First-principles data

melt-quenched amorphous InGaZnO₄ (quench rate 270 K/ps), Zn atom (neighbours O at 1.88, 1.93, 1.98 and 2.32 Å; nearest metal In at 2.80 Å; 4.78 Å from the defect) at an O vacancy holding one H (charge 0; as H on metal; the missing O was bonded to 2 In and 2 Zn; nearest metals Zn at 1.7 Å, Zn at 1.7 Å, In at 2.7 Å, Ga at 3.0 Å and In at 3.2 Å)
functional: r²SCAN
remark: not checked against measurements; a learned potential made the glass; the structure isn't a minimum in HSE06; it may ionize in a larger cell; the isotropic part lacks core polarization; this form is never the stable one in HSE06
Fermi contact term a_iso for ⁶⁷Zn: -0.7 MHz
smallest-magnitude principal component of the zinc-67 hyperfine interaction: -3.7 MHz
⁶⁷Zn hyperfine principal value (intermediate in magnitude): -9.3 MHz
largest-magnitude ⁶⁷Zn A-tensor principal component: 11.0 MHz